DFT results

Crystal & Case & Method & Remark & Result \\
\hline
SiH$_{2}$I on Si-terminated NiSi$_{2}$(111) with 8.7 Cl atoms per nm² preadsorbed & slab cell with a surface area of 1.15 nm² & rev-vdW-DF2 & the surface itself rearranges; an adsorbed state may be short-lived & shortest adsorbate-surface Si-Si bond length 2.45 angstrom; d$_{max}$(Si-H) within the adsorbate 1.49 angstrom; Si–I bond length in the adsorbate 2.48 angstrom \\
SiHI$_{2}$ on Si-terminated Mo$_{3}$Si(110) with 14.8 F atoms per nm² preadsorbed & slab cell with a surface area of 1.35 nm² & rev-vdW-DF2 & the surface itself rearranges; the layer rearranges into a higher form than its reference, and a lower one may exist; the layer has a lower arrangement that the search missed; may include a further rebuilding of the surface & shortest adsorbate-surface Si-Si bond length 2.48 angstrom; d$_{max}$(I-Si) within the adsorbate 2.47 angstrom; Si–H bond length in the adsorbate 1.49 angstrom \\